gaseous SnMe(vinyl)⁺, doublet, cation of: methyl(vinyl)tin
functional: ωB97X-D3(BJ)
shortest Sn-C distance (center to ligand): 2.094 Å
longest Sn-C distance (center to ligand): 2.134 Å
C-Sn-C angle: 119 degrees